## Zn2SnO4 (P4122):Ge_Zn 6.25%, 1.5×10²¹ cm⁻³, periodic array of neutral dopants, site beside 4 O, at the undoped r2SCAN lattice, site symmetry 2, no spin-orbit coupling
HSE06 on r²SCAN geometries results
remark: not checked against measurements; another form is close in energy, and other methods may prefer it
calculated mean Ge s-like gap-state energy above the VB edge: 2.30 eV
calculated bottom of the Ge s in-gap level, above E_VBM: 2.12 eV
calculated Ge s gap-band top above the valence-band top: 2.37 eV
filled fraction of the Ge s in-gap level: 100 %
Ge site projection of the Ge s impurity level in the gap: 31 %